r2SCAN run on NdTbGaAlO6 (P-1, No. 2) finished: formation energy = -3.28 eV/atom
r2SCAN run on CaPt3Al2 (P6/mmm, No. 191) finished: shear modulus = 81 GPa, Young's modulus = 206 GPa
r2SCAN run on Ni2CuAl (P4/mmm, No. 123) finished: shear modulus = 92 GPa, Young's modulus = 237 GPa
r2SCAN run on ZrCoAl2 (Cmcm) finished: mean energy of a set of vacancies = 2.06 eV
r2SCAN+U run on Ni3Co2O6 (C2/m, No. 12) finished: bulk modulus = 180 GPa
r2SCAN+rVV10 run on Sc3ZrP4 (Pm-3m, No. 221) finished: volume = 18.5 Å³/atom
r2SCAN run on SrCa2Ga2Si2 (Immm, No. 71) finished: magnetic moment = 0.00 μB/atom
r2SCAN+rVV10 run on CsHfTe2 (R-3m, No. 166) finished: shear modulus = 23 GPa, Young's modulus = 58 GPa